DFT results

1. 3C-SiC, N interstitial defect (Nᵢ), 3C polytype, charge 0, spin 1/2, about C2v symmetry, nucleus: C with 4 Si at 1.90 to 1.92 Å, 3.08 Å from the atom with the most spin, mean of 2 alike: DD-PBE0 on HSE06 geometries isotropic ¹³C hyperfine coupling constant 5.42 MHz, ¹³C anisotropic hyperfine parameter b (A∥ = a + 2b) 1.04 MHz, Voronoi atomic spin population ρ 0.009 electrons
2. C [Fd-3m], F on C's site, charge +2, spin 1/2, about C3v symmetry, nucleus: C with 4 C at 1.53 to 1.57 Å, 2.31 Å from the atom with the most spin, mean of 3 alike: PBEsol on HSE06 geometries isotropic ¹³C hyperfine coupling constant 10.9 MHz, ¹³C anisotropic hyperfine parameter b (A∥ = a + 2b) 2.02 MHz, Voronoi atomic spin population ρ 0.015 electrons